## hexagonal Al4SiC4 (P6_3mc, No. 186), (0001)-plane biaxial strain: -3%
r²SCAN-L results
mh* (harmonic average over directions): 1.061 mₑ
elastic strain energy: 33.19 meV per atom
average in-plane stress (tensile positive): -16.61 GPa

## monoclinic ordered HfTe0.75Se1.25 (Pm, No. 6)
HSE results
calculated direct band gap: 0.728 eV

## trigonal HfZrTaSe6 (P3m1, No. 156)
MACE-MPA-0 (machine-learned potential) results
remark: doubtful: it includes the strain energy of another functional's geometry
E_form: -1.13 eV per atom

## orthorhombic Ti6W5Al (Immm, No. 71), uniaxial [100] strain of -3%
PET-OMat-S (machine-learned potential) results
V/N: 16.0 Å^3/atom

## rhombohedral AgZnSeH (R-3m, No. 166)
r²SCAN results
E_form: -0.11 eV per atom

## tetragonal NiFe (P4_2/mmc, No. 131), input space group Pmmm, No. 47
EAM (force field) results
relative total energy (P42/mmc phase taken as zero): 0.00 meV per atom

## rhombohedral TaV3O8 (R-3, No. 148), in the unit cell of TaIr3O8
HSE results
total magnetic moment per atom: 0.33 μB/atom

## trigonal Ti3NbSe8 (P-3m1, No. 164)
HSE results
calculated energy band gap: 0.00 eV

## trigonal Ru5Ni2Si2Ge2 (P3m1, No. 156)
MACE-MPA-0 (machine-learned potential) results
E_form: -0.23 eV per atom

## tetragonal ordered Ge0.75Sn0.25Se0.5Te0.5 (P4mm, No. 99), uniaxial [110] strain of -0.8%
HSE results
calculated direct band gap: 0.594 eV
elastic strain energy: 0.839 meV per atom
uniaxial stress (+ tensile, − compressive): -1.210 GPa

## monoclinic FePt3Ni8 (P2/m, No. 10), (100)-plane biaxial strain: +3%
SevenNet-l3i5 (machine-learned potential) results
V/N: 12.5 Å^3/atom

## monoclinic ordered Hf0.625Zr0.375N (P2/m, No. 10), -2.25% equibiaxial strain in (001), other strain components zero
MACE-MPA-0 (machine-learned potential) results
elastic strain energy: 24.48 meV per atom
average in-plane stress (tensile positive): -15.69 GPa